Relaxed structures from a DFT study of Al(CH3)2 adsorbed on Al/Ni-terminated NiAl(110) precovered with 2.4 acac per nm²

They can include metastable forms and reference structures, such as a clean host or a free molecule. Learned potentials proposed many of the starting structures, and made any amorphous part.

A slab (Al57C22H34Ni56O8), relaxed in rev-vdW-DF2 with the first 56 atoms held:
177
Lattice="14.112 0 0 -4.704 11.6418 0 0 0 25" pbc="T T F"
Ni 0 0 6
Ni 7.056 0 6
Al 4.704 0.832 6
Al 11.76 0.832 6
Ni 2.352 1.663 6
Ni 9.408 1.663 6
Al 0 2.495 6
Al 7.056 2.495 6
Ni 4.704 3.326 6
Ni 11.76 3.326 6
Al 2.352 4.158 6
Al 9.408 4.158 6
Ni 0 4.989 6
Ni 7.056 4.989 6
Al -2.352 5.821 6
Al 4.704 5.821 6
Ni 2.352 6.652 6
Ni 9.408 6.652 6
Al 0 7.484 6
Al 7.056 7.484 6
Ni -2.352 8.316 6
Ni 4.704 8.316 6
Al 2.352 9.147 6
Al 9.408 9.147 6
Ni 0 9.979 6
Ni 7.056 9.979 6
Al -2.352 10.81 6
Al 4.704 10.81 6
Ni 3.528 0 8.037
Ni 10.584 0 8.037
Al 1.176 0.832 8.037
Al 8.232 0.832 8.037
Ni 5.88 1.663 8.037
Ni 12.936 1.663 8.037
Al 3.528 2.495 8.037
Al 10.584 2.495 8.037
Ni 1.176 3.326 8.037
Ni 8.232 3.326 8.037
Al -1.176 4.158 8.037
Al 5.88 4.158 8.037
Ni 3.528 4.989 8.037
Ni 10.584 4.989 8.037
Al 1.176 5.821 8.037
Al 8.232 5.821 8.037
Ni -1.176 6.652 8.037
Ni 5.88 6.652 8.037
Al 3.528 7.484 8.037
Al 10.584 7.484 8.037
Ni 1.176 8.316 8.037
Ni 8.232 8.316 8.037
Al -1.176 9.147 8.037
Al 5.88 9.147 8.037
Ni -3.528 9.979 8.037
Ni 3.528 9.979 8.037
Al 1.176 10.81 8.037
Al 8.232 10.81 8.037
Ni 2.367 1.639 10.043
Ni 9.414 1.676 10.019
Al 0.012 2.505 10.028
Al 7.061 2.494 10.018
Al 2.353 4.148 10.038
Al -2.353 5.83 10.021
Al 4.703 5.81 10.048
Ni 2.357 6.649 9.999
Ni 9.395 6.645 10.026
Al 0.004 7.479 10.044
Al 7.063 7.484 10.048
Ni 4.73 8.332 10.024
Al 9.405 9.137 10.019
Al 2.358 9.15 10.034
Al 4.694 10.816 10.015
Ni 2.322 11.639 10.048
Al 4.673 0.796 10.143
Al 11.759 0.838 10.056
Ni 4.729 3.324 10.065
Ni 11.765 3.335 10.116
Al 9.41 4.161 10.05
Ni -0.024 4.969 10.057
Ni 7.05 4.989 10.132
Ni -2.329 8.339 10.06
Ni 7.048 9.983 10.117
Al -2.343 10.811 10.069
Ni 9.388 11.623 10.057
Ni -0.007 9.982 10.212
Ni 5.947 1.71 11.925
Ni 12.943 1.73 11.912
Ni 8.223 3.323 11.913
Ni 3.514 4.981 11.945
Ni 10.615 4.995 11.909
Ni -1.184 6.603 11.925
Ni 5.892 6.66 11.916
Ni 1.225 8.301 11.918
Ni 8.245 8.337 11.923
Ni -3.603 9.952 11.914
Ni 3.586 9.957 11.914
Ni 5.844 11.62 11.898
Ni 1.169 3.346 11.962
Al 8.25 0.829 12.148
Al 1.11 0.898 12.103
Al 3.521 2.494 12.126
Al 1.189 5.822 12.124
Al 3.556 7.467 12.119
Al 10.588 7.466 12.147
Ni -1.394 11.554 12.193
Al -1.149 9.032 12.335
Al 10.557 2.472 12.363
Al 5.869 4.154 12.43
Al 8.273 5.828 12.391
Al 1.299 10.798 12.351
Al 8.2 10.849 12.379
Al -1.152 4.169 12.525
Al 5.888 9.112 12.461
C -1.637 10.815 14.099
O 10.709 2.606 14.196
O 8.224 5.879 14.239
O -1.025 9.461 14.169
O 8.133 11.05 14.216
O 5.871 4.314 14.272
O 5.898 9.28 14.302
O 1.247 10.796 14.336
O -1.179 4.38 14.37
H -3.625 9.951 14.351
C 3.885 0.248 14.684
H 1.085 6.801 14.724
H 2.541 7.796 14.686
H 1.205 0.023 14.805
H 6.717 1.729 14.833
C -2.969 10.703 14.816
C 5.226 0.232 14.858
H 8.204 3.221 14.997
H 3.45 5.178 14.999
H 3.326 1.099 15.084
H 13.275 1.79 15.148
H 8.452 8.412 15.086
C 10.292 3.275 15.215
C 5.549 5.112 15.232
C 7.661 6.463 15.236
C 1.577 7.663 15.196
Al 0.481 9.31 15.246
C 7.563 11.557 15.249
H 3.471 10.003 15.256
C 5.576 10.027 15.3
C -1.859 4.824 15.369
H -1.324 6.864 15.404
C 6.038 1.248 15.557
C 6.393 6.114 15.732
H 8.877 1.813 15.841
C 8.951 2.906 15.75
C 11.019 4.317 15.797
C 4.175 4.932 15.799
C 8.426 7.601 15.839
C 6.347 11.095 15.775
C 12.982 1.054 15.916
H -2.79 10.405 15.868
H 5.408 2.023 16.012
H 9.471 7.299 16.014
C 4.271 9.715 15.962
H 4.003 3.876 16.056
C -1.276 5.999 16.092
H 4.176 8.632 16.125
H 1.788 7.393 16.249
H 6.655 0.775 16.34
H -0.215 5.825 16.314
H -0.206 0.685 16.389
H 6.023 6.692 16.578
H 12.365 1.542 16.68
H 8.719 3.39 16.708
H 10.574 4.792 16.671
H 3.981 5.568 16.672
H 5.971 11.613 16.658
H 7.977 7.983 16.765
H 4.129 10.256 16.907
H -1.82 6.243 17.013
C 0.066 9.765 17.126
H -0.692 10.546 17.285
H -0.279 8.857 17.651
H 0.98 10.089 17.657

A slab (Al57C22H34Ni56O8), relaxed in rev-vdW-DF2 with the first 56 atoms held:
177
Lattice="14.112 0 0 -4.704 11.6418 0 0 0 25" pbc="T T F"
Ni 0 0 6
Ni 7.056 0 6
Al 4.704 0.832 6
Al 11.76 0.832 6
Ni 2.352 1.663 6
Ni 9.408 1.663 6
Al 0 2.495 6
Al 7.056 2.495 6
Ni 4.704 3.326 6
Ni 11.76 3.326 6
Al 2.352 4.158 6
Al 9.408 4.158 6
Ni 0 4.989 6
Ni 7.056 4.989 6
Al -2.352 5.821 6
Al 4.704 5.821 6
Ni 2.352 6.652 6
Ni 9.408 6.652 6
Al 0 7.484 6
Al 7.056 7.484 6
Ni -2.352 8.316 6
Ni 4.704 8.316 6
Al 2.352 9.147 6
Al 9.408 9.147 6
Ni 0 9.979 6
Ni 7.056 9.979 6
Al -2.352 10.81 6
Al 4.704 10.81 6
Ni 3.528 0 8.037
Ni 10.584 0 8.037
Al 1.176 0.832 8.037
Al 8.232 0.832 8.037
Ni 5.88 1.663 8.037
Ni 12.936 1.663 8.037
Al 3.528 2.495 8.037
Al 10.584 2.495 8.037
Ni 1.176 3.326 8.037
Ni 8.232 3.326 8.037
Al -1.176 4.158 8.037
Al 5.88 4.158 8.037
Ni 3.528 4.989 8.037
Ni 10.584 4.989 8.037
Al 1.176 5.821 8.037
Al 8.232 5.821 8.037
Ni -1.176 6.652 8.037
Ni 5.88 6.652 8.037
Al 3.528 7.484 8.037
Al 10.584 7.484 8.037
Ni 1.176 8.316 8.037
Ni 8.232 8.316 8.037
Al -1.176 9.147 8.037
Al 5.88 9.147 8.037
Ni -3.528 9.979 8.037
Ni 3.528 9.979 8.037
Al 1.176 10.81 8.037
Al 8.232 10.81 8.037
Al 4.697 0.821 10.034
Al 11.77 0.85 10.027
Ni 2.374 1.655 10.042
Ni 9.395 1.661 10.034
Al 0.01 2.487 10.018
Al 9.422 4.164 10.022
Ni 7.046 4.982 10.05
Al 4.711 5.825 10.033
Ni 2.333 6.643 10.04
Ni 9.413 6.659 10.029
Ni -2.357 8.331 10.023
Ni 4.723 8.32 10.045
Al 2.343 9.133 10.024
Al 9.408 9.147 10.035
Ni 0.01 9.986 10.046
Al 7.057 2.491 10.072
Ni 4.706 3.326 10.113
Ni 11.792 3.352 10.06
Al 2.35 4.147 10.057
Ni 0 4.992 10.144
Al -2.346 5.823 10.057
Al 0.003 7.49 10.054
Al 7.069 7.493 10.063
Ni 7.057 9.982 10.129
Al -2.361 10.799 10.072
Al 4.69 10.802 10.062
Ni 2.338 11.624 10.108
Ni 9.399 11.617 10.057
Ni 10.598 0.032 11.89
Ni 5.837 1.61 11.916
Ni 12.97 1.699 11.924
Ni 1.151 3.287 11.919
Ni 8.282 3.362 11.921
Ni 3.554 4.981 11.906
Ni -1.157 6.653 11.94
Ni 5.886 6.65 11.931
Ni 3.446 9.942 11.922
Ni -1.14 11.634 11.944
Ni 10.57 4.979 11.952
Ni 1.194 8.349 11.953
Ni 8.288 8.336 11.97
Ni -3.586 9.9 12.019
Al 1.189 0.801 12.132
Al 10.61 2.49 12.137
Al 8.241 5.836 12.153
Al 10.627 7.444 12.16
Al 3.534 7.466 12.15
Al -1.175 9.136 12.167
Al 8.256 0.844 12.289
Al 5.859 9.143 12.349
Al 8.21 10.881 12.287
Al 3.513 2.469 12.432
Al 5.921 4.143 12.368
Al -1.184 4.152 12.448
Al 1.223 5.818 12.36
Al 1.151 10.802 12.614
O 8.117 0.723 14.115
O 5.755 4.051 14.205
O 1.133 5.723 14.201
O 5.742 9.246 14.206
O 3.364 2.499 14.276
O -1.246 4.214 14.305
O 8.194 10.688 14.256
Al 9.679 9.441 14.359
O 1.057 10.807 14.491
H 8.38 3.318 14.732
H 13.109 1.647 14.825
H 8.027 7.494 14.918
H 5.876 6.62 15.011
H -2.689 11.297 15.044
H 1.472 8.227 15.145
C 7.697 1.363 15.155
C 5.219 4.627 15.225
C 0.644 6.29 15.245
C 5.502 9.96 15.237
C 7.556 11.396 15.195
C 3.165 3.196 15.335
H 10.522 4.863 15.274
C -1.477 4.971 15.32
H 3.407 9.718 15.277
H 1.054 3.065 15.407
C 8.926 7.915 15.385
H -2.141 9.661 15.435
C -3.022 10.326 15.441
H 9.662 7.1 15.49
H 9.54 2.326 15.618
C 8.471 2.577 15.552
C 1.078 11.461 15.598
C 12.988 0.951 15.682
C 6.307 11.048 15.661
C 4.014 4.212 15.802
C 5.944 5.816 15.771
C -0.603 5.96 15.793
C 1.482 7.371 15.848
C 6.606 0.92 15.898
H 7.015 5.599 15.889
H 2.526 7.029 15.912
H -0.11 0.674 16.003
C 11.33 4.731 16.017
C 4.251 9.624 15.984
C 1.905 2.877 16.084
H 1.891 1.804 16.332
H 4.286 8.571 16.304
H 11.281 3.684 16.355
H 8.663 8.26 16.404
H -0.89 11.374 16.413
H 10.614 0.009 16.478
H 12.46 1.462 16.498
H 8.121 3.02 16.494
H -3.339 10.443 16.495
H 0.047 9.905 16.65
H 3.697 4.735 16.704
H 5.527 6.175 16.721
H -0.914 6.508 16.683
C 0.118 11.001 16.656
H 6.401 1.438 16.836
H 1.124 7.698 16.833
H 11.166 5.403 16.868
H 4.082 10.27 16.855
H 1.788 3.471 16.998
H 0.401 11.357 17.655

A slab (Al57C22H34Ni56O8), relaxed in rev-vdW-DF2 with the first 56 atoms held:
177
Lattice="14.112 0 0 -4.704 11.6418 0 0 0 25" pbc="T T F"
Ni 0 0 6
Ni 7.056 0 6
Al 4.704 0.832 6
Al 11.76 0.832 6
Ni 2.352 1.663 6
Ni 9.408 1.663 6
Al 0 2.495 6
Al 7.056 2.495 6
Ni 4.704 3.326 6
Ni 11.76 3.326 6
Al 2.352 4.158 6
Al 9.408 4.158 6
Ni 0 4.989 6
Ni 7.056 4.989 6
Al -2.352 5.821 6
Al 4.704 5.821 6
Ni 2.352 6.652 6
Ni 9.408 6.652 6
Al 0 7.484 6
Al 7.056 7.484 6
Ni -2.352 8.316 6
Ni 4.704 8.316 6
Al 2.352 9.147 6
Al 9.408 9.147 6
Ni 0 9.979 6
Ni 7.056 9.979 6
Al -2.352 10.81 6
Al 4.704 10.81 6
Ni 3.528 0 8.037
Ni 10.584 0 8.037
Al 1.176 0.832 8.037
Al 8.232 0.832 8.037
Ni 5.88 1.663 8.037
Ni 12.936 1.663 8.037
Al 3.528 2.495 8.037
Al 10.584 2.495 8.037
Ni 1.176 3.326 8.037
Ni 8.232 3.326 8.037
Al -1.176 4.158 8.037
Al 5.88 4.158 8.037
Ni 3.528 4.989 8.037
Ni 10.584 4.989 8.037
Al 1.176 5.821 8.037
Al 8.232 5.821 8.037
Ni -1.176 6.652 8.037
Ni 5.88 6.652 8.037
Al 3.528 7.484 8.037
Al 10.584 7.484 8.037
Ni 1.176 8.316 8.037
Ni 8.232 8.316 8.037
Al -1.176 9.147 8.037
Al 5.88 9.147 8.037
Ni -3.528 9.979 8.037
Ni 3.528 9.979 8.037
Al 1.176 10.81 8.037
Al 8.232 10.81 8.037
Ni 2.367 1.639 10.043
Ni 9.414 1.675 10.019
Al 0.013 2.505 10.028
Al 7.06 2.493 10.018
Al 2.353 4.147 10.038
Al -2.353 5.83 10.021
Al 4.703 5.81 10.047
Ni 2.356 6.648 9.999
Ni 9.396 6.645 10.026
Al 0.004 7.478 10.045
Al 7.063 7.483 10.048
Ni 4.73 8.332 10.024
Al 2.358 9.15 10.034
Al 9.404 9.136 10.019
Al 4.694 10.815 10.015
Ni 2.322 11.638 10.048
Al 4.673 0.795 10.141
Al 11.759 0.838 10.057
Ni 4.728 3.323 10.065
Ni 11.765 3.335 10.117
Al 9.411 4.161 10.052
Ni -0.024 4.969 10.057
Ni 7.051 4.988 10.131
Ni -2.329 8.338 10.061
Ni 7.048 9.982 10.117
Al -2.343 10.81 10.069
Ni 9.388 11.622 10.056
Ni -0.007 9.981 10.212
Ni 5.946 1.707 11.925
Ni 12.946 1.73 11.913
Ni 8.222 3.322 11.913
Ni 3.513 4.98 11.945
Ni 10.618 4.996 11.91
Ni -1.185 6.601 11.928
Ni 5.892 6.658 11.915
Ni 1.224 8.301 11.918
Ni 8.245 8.335 11.923
Ni -3.604 9.951 11.913
Ni 3.586 9.956 11.914
Ni 5.843 11.617 11.898
Ni 1.168 3.345 11.962
Al 8.249 0.828 12.148
Al 1.111 0.897 12.102
Al 3.52 2.494 12.126
Al 1.188 5.822 12.124
Al 3.556 7.465 12.118
Al 10.588 7.466 12.15
Ni -1.391 11.556 12.19
Al -1.15 9.033 12.337
Al 10.555 2.469 12.355
Al 5.869 4.152 12.427
Al 8.272 5.827 12.39
Al 1.299 10.797 12.354
Al 8.2 10.848 12.379
Al -1.152 4.168 12.536
Al 5.888 9.11 12.46
C -1.634 10.825 14.098
O 10.735 2.619 14.184
O 8.22 5.874 14.238
O -1.029 9.467 14.17
O 8.125 11.036 14.217
O 5.866 4.308 14.27
O 5.889 9.267 14.302
H -3.625 9.968 14.347
O 1.249 10.794 14.339
O -1.149 4.381 14.382
C 3.892 0.253 14.688
H 1.066 6.799 14.725
H 2.525 7.789 14.678
H 1.21 0.041 14.8
H 6.729 1.723 14.842
C -2.968 10.719 14.813
C 5.232 0.232 14.863
H 8.227 3.223 14.955
H 3.447 5.176 14.997
H 3.335 1.106 15.087
H 8.46 8.399 15.102
H 13.278 1.77 15.154
C 10.312 3.276 15.208
C 5.546 5.104 15.232
C 7.659 6.452 15.24
C 1.563 7.659 15.194
Al 0.475 9.31 15.248
H 3.465 9.986 15.274
C 5.571 10.01 15.304
C 7.557 11.542 15.252
C -1.813 4.787 15.407
C 6.049 1.244 15.564
H -1.252 6.816 15.565
C 8.962 2.914 15.723
C 6.392 6.103 15.735
H 8.886 1.821 15.821
C 11.053 4.292 15.818
C 4.17 4.925 15.797
C 6.342 11.079 15.779
C 12.978 1.036 15.921
C 8.428 7.584 15.851
H -2.792 10.422 15.867
H 5.422 2.02 16.02
H 3.996 3.868 16.05
H 9.471 7.276 16.026
C 4.271 9.692 15.972
H 4.176 8.607 16.125
C -1.195 5.905 16.189
H 1.779 7.388 16.246
H 6.664 0.767 16.347
H -0.214 0.662 16.398
H -0.13 5.706 16.366
H 6.022 6.677 16.585
H 12.36 1.527 16.683
H 8.714 3.405 16.673
H 10.616 4.748 16.706
H 3.978 5.558 16.672
H 5.968 11.594 16.664
H 7.979 7.962 16.777
H 4.135 10.223 16.923
H -1.709 6.092 17.14
C 0.061 9.763 17.129
H -0.693 10.548 17.289
H -0.291 8.855 17.65
H 0.976 10.08 17.662

A slab (Al57C22H34Ni56O8), relaxed in rev-vdW-DF2 with the first 56 atoms held:
177
Lattice="14.112 0 0 -4.704 11.6418 0 0 0 25" pbc="T T F"
Ni 0 0 6
Ni 7.056 0 6
Al 4.704 0.832 6
Al 11.76 0.832 6
Ni 2.352 1.663 6
Ni 9.408 1.663 6
Al 0 2.495 6
Al 7.056 2.495 6
Ni 4.704 3.326 6
Ni 11.76 3.326 6
Al 2.352 4.158 6
Al 9.408 4.158 6
Ni 0 4.989 6
Ni 7.056 4.989 6
Al -2.352 5.821 6
Al 4.704 5.821 6
Ni 2.352 6.652 6
Ni 9.408 6.652 6
Al 0 7.484 6
Al 7.056 7.484 6
Ni -2.352 8.316 6
Ni 4.704 8.316 6
Al 2.352 9.147 6
Al 9.408 9.147 6
Ni 0 9.979 6
Ni 7.056 9.979 6
Al -2.352 10.81 6
Al 4.704 10.81 6
Ni 3.528 0 8.037
Ni 10.584 0 8.037
Al 1.176 0.832 8.037
Al 8.232 0.832 8.037
Ni 5.88 1.663 8.037
Ni 12.936 1.663 8.037
Al 3.528 2.495 8.037
Al 10.584 2.495 8.037
Ni 1.176 3.326 8.037
Ni 8.232 3.326 8.037
Al -1.176 4.158 8.037
Al 5.88 4.158 8.037
Ni 3.528 4.989 8.037
Ni 10.584 4.989 8.037
Al 1.176 5.821 8.037
Al 8.232 5.821 8.037
Ni -1.176 6.652 8.037
Ni 5.88 6.652 8.037
Al 3.528 7.484 8.037
Al 10.584 7.484 8.037
Ni 1.176 8.316 8.037
Ni 8.232 8.316 8.037
Al -1.176 9.147 8.037
Al 5.88 9.147 8.037
Ni -3.528 9.979 8.037
Ni 3.528 9.979 8.037
Al 1.176 10.81 8.037
Al 8.232 10.81 8.037
Al 11.763 0.846 10.034
Ni 2.368 1.651 10.047
Ni 9.39 1.66 10.039
Al 0.005 2.483 10.016
Al 7.062 2.499 10.049
Al 9.414 4.16 10.027
Ni 7.042 4.982 10.044
Al 4.71 5.828 10.027
Ni 2.333 6.642 10.032
Ni 9.41 6.659 10.033
Al -0.003 7.484 10.041
Ni -2.361 8.327 10.027
Ni 4.73 8.32 10.039
Al 2.35 9.138 10.035
Al 9.41 9.147 10.045
Al 4.701 10.807 10.033
Al 4.7 0.826 10.056
Ni 4.707 3.334 10.106
Ni 11.784 3.346 10.058
Al 2.351 4.147 10.062
Ni -0.003 4.988 10.14
Al -2.351 5.816 10.058
Al 7.07 7.492 10.066
Ni 0.007 9.985 10.054
Ni 7.06 9.979 10.127
Al -2.375 10.791 10.071
Ni 2.346 11.633 10.117
Ni 9.392 11.615 10.062
Ni 10.562 0.01 11.893
Ni 5.893 1.672 11.911
Ni 12.961 1.699 11.926
Ni 1.137 3.285 11.914
Ni 8.249 3.343 11.928
Ni 3.567 4.995 11.905
Ni -1.154 6.648 11.932
Ni 5.882 6.64 11.93
Ni 1.182 8.309 11.93
Ni 3.529 9.971 11.905
Ni -1.177 11.615 11.937
Ni 10.56 4.967 11.954
Ni 8.289 8.33 11.978
Al 1.175 0.797 12.146
Al 10.597 2.482 12.138
Al 8.233 5.817 12.145
Al 3.533 7.477 12.141
Ni -3.596 9.893 12.057
Al 10.629 7.433 12.159
Al -1.184 9.125 12.173
Al 8.197 10.884 12.283
Al 8.252 0.84 12.399
Al 3.515 2.469 12.363
Al -1.19 4.15 12.446
Al 5.911 4.153 12.449
Al 1.229 5.804 12.369
Al 5.87 9.129 12.382
Al 1.167 10.782 12.391
O 8.343 0.99 14.247
O 3.444 2.526 14.205
O 1.109 5.756 14.215
O 5.685 9.179 14.245
O 8.111 10.666 14.237
O 1.408 10.929 14.223
O -1.259 4.223 14.303
O 5.783 4.181 14.296
Al 9.52 9.33 14.371
H 12.967 1.644 14.728
H 7.885 7.267 14.69
H -1.051 11.547 14.936
H 1.38 8.31 14.971
H 1.023 3.034 15.114
C 5.724 0.027 15.21
C 3.127 3.212 15.244
H 8.469 3.471 15.187
H 10.487 4.831 15.235
C 0.564 6.378 15.201
C 7.473 11.382 15.171
C 7.737 1.496 15.262
C 5.165 4.676 15.31
C -1.52 5.003 15.293
H 5.78 6.694 15.298
C 8.692 7.749 15.256
H 3.348 9.777 15.339
C 5.45 9.908 15.268
H 9.466 6.988 15.453
H -3.02 11.121 15.52
C 12.873 0.974 15.61
C 6.494 1.065 15.743
C -0.686 6.04 15.734
C -3.398 10.116 15.747
C 6.247 11.009 15.671
C 3.924 4.229 15.786
C 1.34 7.527 15.756
C -0.329 11.367 15.755
H -0.216 0.738 15.935
C 8.438 2.643 15.92
C 1.811 2.87 15.871
H 2.378 7.212 15.933
H -2.528 9.461 15.922
C 11.292 4.746 15.987
C 5.833 5.831 15.988
C 4.199 9.595 16.022
H -0.41 10.298 16.003
H 1.796 1.799 16.128
H 9.481 2.365 16.127
H 6.903 5.629 16.137
H 8.287 8.074 16.234
H 4.181 8.526 16.282
H 12.333 1.495 16.411
H 11.273 3.708 16.352
H 5.848 11.619 16.482
H 4.106 0.335 16.626
H 6.079 1.6 16.597
H -1.035 6.622 16.587
H 3.537 4.726 16.676
H 0.904 7.945 16.673
H -3.967 10.159 16.695
H 7.945 2.981 16.84
H 1.593 3.469 16.765
H 11.102 5.435 16.819
H 5.361 6.097 16.943
H 4.078 10.201 16.928
